Compound	Case	Functional	Remark	0/-1 CTL referenced to the 4H-SiC VBM [eV]
V_Si near the interface of SiO2 on the 4H polytype of SiC, (11-20) face	distance to interface 1: 2.3 Å, within 4H-SiC, site coordination: 4 C	TASK	one site in one model; the defect moves or rebonds away from this site; a broken-symmetry spin state; the same calculation in HSE06 missed its lab check	2.21